DFT results

bare β-Si3N4(0001), surface N atom (bonded to H and 2 Si; 0.3 Å below the adsorbate-free surface's top heavy atom) beside reacted HF (split into F (on Si) and H (on N)), coverage 0.67 per nm²
functional: r2SCAN on r2SCAN+rVV10 geometries
remark: the surface is metastable, as it has a lower form; other products may be lower
Bader charge of N (ground state): -1.97 e
Bader charge of N (with the core hole, counting its charge): -1.55 e

gallium nitride, N_Ga, in the q = 0 charge state
functional: DFT-r2SCAN
Bader charge of N (one atom 0.0 Å from the defect's centre): -0.01 e
Bader charge of N (mean over 2 atoms 1.5 Å from the defect's centre): -1.08 e
Bader charge of N (one atom 1.6 Å from the defect's centre): -1.08 e
Bader charge of N (one atom 2.7 Å from the defect's centre): -1.60 e
Bader charge of Ga (mean over 3 atoms 3.0 Å from the defect's centre): 1.60 e
Bader charge of Ga (mean over 6 atoms 3.1 Å from the defect's centre): 1.60 e

(101)-oriented α-cristobalite SiO2 with a single-silanol surface concentration of 4.9 × 10¹⁴ cm⁻², N atom (in C8H21HfN2; bonded to 2 C and Hf; one of 2 alike) of the adsorbed product of the step O-Hf(NEt2)3* → O-HfH(NEt2)2* + EtN=CHMe (earlier: Hf(NEt2)4 binds at O-H and loses NEt2 as HNEt2), adsorbed at an areal density of 0.61/nm²
functional: r2SCAN on r2SCAN+rVV10 geometries
remark: the product may have lower forms
Bader charge of N (ground state): -1.27 e
Bader charge of N (with the core hole, counting its charge): -1.20 e
adsorbate's gain of Bader electrons with the core hole (which overstates the charge transfer): 0.12
range of the initial-state N 1s shifts over the like atoms (highest less lowest): 0.11 eV

bare TiN(100), N atom (in C2H6N; bonded to 2 C, and to Ti of the surface) of the adsorbed product of the step Hf(NMe2)4 → Hf(NMe2)3* + NMe2*, coverage 0.86 per nm²
functional: r2SCAN on r2SCAN+rVV10 geometries
remark: the program warned about the relaxation's electronic state; the product may have lower forms; the hole is probably overscreened in this small cell
Bader charge of N (with the core hole, counting its charge): -1.19 e
adsorbate's gain of Bader electrons with the core hole (which overstates the charge transfer): 0.57

Ir(111) (clean surface), N atom (bonded to 2 N, and to Ir of the surface) of intact adsorbed benzotriazole, adsorbed at an areal density of 0.98/nm²
functional: r2SCAN on r2SCAN+rVV10 geometries
Bader charge of N (ground state): -0.17 e
Bader charge of N (with the core hole, counting its charge): -0.43 e
adsorbate's gain of Bader electrons with the core hole (which overstates the charge transfer): 0.92

aluminum nitride, O_N-C_N, in the q = 0 charge state
functional: DFT-r2SCAN
Bader charge of N (one atom 3.8 Å from the defect's centre): -2.40 e
Bader charge of N (mean over 2 atoms 4.1 Å from the defect's centre): -2.40 e
Bader charge of N (mean over 2 atoms 4.4 Å from the defect's centre): -2.40 e
Bader charge of Al (one atom 4.4 Å from the defect's centre): 2.40 e
Bader charge of N (mean over 2 atoms 4.5 Å from the defect's centre): -2.40 e

ruthenium (P63/mmc, no. 194), N on an interstitial site at the deformation-type I2 stacking fault on (0001)
functional: DFT-r2SCAN
Bader charge of N (on the lowest site in the fault): -1.12 e
distance from N to its nearest atom (on the lowest site in the fault): 2.026 Å
Bader charge of N (far from the fault): -1.13 e
distance from N to its nearest atom (far from the fault): 2.007 Å
relaxation volume (far from the fault): 8.1 Å³

hydroxylated monoclinic ZrO2(-111), with 4.5 bridging OH per nm², N atom (in C4H13N2OZr; bonded to 2 C and Zr) of the adsorbed product of the step O-Zr(NMe2)3* + H2O → O-Zr(NMe2)2(OH)* + HNMe2 (earlier: Zr(NMe2)4 binds at O-H and loses NMe2 as HNMe2), coverage 0.75 per nm²
functional: r2SCAN on r2SCAN+rVV10 geometries
remark: the product may have lower forms
Bader charge of N (ground state): -1.31 e
Bader charge of N (with the core hole, counting its charge): -1.22 e
adsorbate's gain of Bader electrons with the core hole (which overstates the charge transfer): 0.22